DFT results

Crystal & Symmetry & Case & Functional & Result \\
\hline
V$_{2}$Fe$_{3}$CoO$_{10}$ & C2, #5 & - & r²SCAN+U & highest magnetic moment on any atom 3.96 μ_B; magnetisation μ$_{0M}$ 0.00 T; FM stabilisation energy against the most favourable competing order -75 meV per magnetic atom \\
FeNi2Pt2 & Cmmm & (511) surface & r2SCAN & surface energy σ 1.87 J m⁻² \\
VMg$_{3}$O$_{4}$ & R$\bar{3}$m, #166 & - & r²SCAN+U, without spin-orbit coupling, averaged at 300 K, over all directions & average hole effective mass 6.35 m0 \\
BeFe$_{3}$Si$_{2}$ & P$\bar{3}$m1, #164 & - & PBEsol & ΔE$_{f}$ -0.54 eV per atom \\
CoZnSr$_{3}$O$_{6}$ & R$\bar{3}$c, #167 & - & r²SCAN+U & B$_{0}$ 126 GPa \\
La2Nb3Sn5 & Fmmm & no spin & r2SCAN & ΔE$_{f}$ -0.48 eV per atom \\
PdTe & R3m, #160 & - & r2SCAN & net magnetization 0.00 μ_B/atom \\
TaMnBa$_{2}$O$_{6}$ & I4/mmm, #139 & - & r²SCAN+U & cell volume per atom 13.4 Å3/atom \\